First-principles data

polar orthorhombic hafnium oxide (space group Pca21), Al_Hf–Ta_Hf complex, charge -1, spin 1/2, about C1 symmetry, nucleus: O with 1 Ta at 2.11 Å and 3 Hf at 2.12 to 2.26 Å, 2.11 Å from the atom with the most spin; DD-PBE0 on HSE06 geometries (remark: the electron may be partly the host's own; the sign means little, as η is near 1); e²qQ/h for ¹⁷O -0.96 MHz
alpha-cristobalite SiO2 (101) surface carrying 4.9 × 10¹⁴ single silanols/cm², band of the Si-O stretch of OH bonded to Si (mixed with the motion of the slab's own bonds; the lower in wavenumber of 2 such; 2 modes per cell) at the reacting site before the step O-HfCl3* + O → O-HfOCl2* + Cl (earlier: HfCl4 binds at O-H and loses Cl as HCl), 1.6 nm² cell; DFT (PBEsol) (remark: such values missed their lab check in r2SCAN+rVV10); ω_harm (intensity-weighted mean) 903 1/cm